Calculated properties

clean anatase-TiO2(101) slab, surface Ti atom (bonded to 5 O, and to F of the adsorbate; 0.8 Å below the adsorbate-free surface's top heavy atom; one of 2 alike) beside intact adsorbed hexafluorobutadiene, coverage 0.86 per nm²
functional: HSE06 ΔSCF on r²SCAN+rVV10 geometries
remark: its lab check passed, but had no case like this; its calibration, in a metal, may not carry over; at best metastable, as a reacted form is lower; less sure, as electrons probably drifted into a level that the hole pulls down; less sure for a transition metal in a compound
core-level Ti 2p3/2 binding energy (from the vacuum level of the adsorbate-free surface, calibrated to one measured line): 463.58 eV